Calculations on the (100) surface of Ca2CdAsSb (Cmc21) (4.4 Å film) with GGA-PBEsol yield an ionization potential of 3.73 eV. Calculations on a (100) slab of Cl2 Li1 (P$\bar{1}$) (7.0 Å film) with HISS yield an electron affinity of 3.58 eV. With r²SCAN, we obtain for a (11$\bar{2}$0) slab of Al1 Pt1 Y4 Zn2 (R$\bar{3}$m) (5.0 Å film) a work function of 3.18 eV. With GGA-PBEsol, we obtain for CoPtB2 (C2/m) a density of states within about 0.4 eV of the Fermi level of 0.402 states/eV per atom, a shear modulus (Hill average) of 66.28 GPa, a Young's modulus (Hill average) of 185.2 GPa, a highest zone-centre vibration of the computed cell of 792.3 cm⁻¹, a Poisson's ratio (Hill average) of 0.397 and a longitudinal speed of sound in a polycrystal of 5.577 km/s. Calculations on lutetium incorporated on the scandium sublattice in Al2 Cu4 Sc1 Ti1 (Fddd) (1 in 4) with GGA-PBEsol yield a density of states within about 0.4 eV of the Fermi level of 0.330 states/eV per atom. With r²SCAN, we obtain for MgPt4Zn2Ge (P4/mmm) a lattice constant a of 4.039 Å and a lattice constant c of 7.226 Å. Calculations on Cl18 K2 Rb1 V3 (Imm2) with SevenNet-0 (machine-learned potential) yield a shear modulus (Hill average) of 2.28 GPa, a Young's modulus (Hill average) of 6.29 GPa, a highest zone-centre vibration of the computed cell of 330.7 cm⁻¹, an energy of mixing from KVCl6 and RbVCl6 in the F-43m structure of -0.048 meV/atom, a Poisson's ratio (Hill average) of 0.379 and a longitudinal speed of sound in a polycrystal of 2.354 km/s. Calculations on a neutral Al-on-Cu antisite (site 3 of 3) in Ca2Cu4Zn3Al (P-4m2) (30-atom cell) with r²SCAN yield a mean outward shift of the defect site's first shell of neighbours of 0.083 Å and a largest shift of a host atom of 0.134 Å. With GGA-PBEsol, we obtain for Cd2BiSbO6 (R3) a bulk modulus of 119 GPa. With optB88-vdW, we obtain for a neutral zinc monovacancy in Al2 Se1 Te3 Zn1 (P1) (35-atom cell) (remark: doubtful) a net spin moment of the cell of 0.272 μB and a largest spin moment on one atom of 0.258 μB. With HSE06, we obtain for a (100) slab of Mg1 N2 Zr1 (Pnma) (9.6 Å film) a surface energy of 1.49 J/m2. Calculations on neutral antisite aluminum on the yttrium sublattice (next to 2 Al and 5 Ga) in Al1 Ga3 Y4 (Pmm2) (32-atom cell, from the pure elements) with PET-MAD-S 1.6 (machine-learned potential) yield a formation energy of 1.69 eV.